formula  symmetry  functional  result
Gd4GaSbS9  Aea2  DFT-r2SCAN  distance between the nearest gallium and sulfur atoms 2.27 Å; distance between the nearest antimony and sulfur atoms 2.45 Å; distance between the nearest gadolinium and sulfur atoms 2.71 Å
CsSeCN  Pnma  r2SCAN+rVV10  volume per atom 27.0 A^3/atom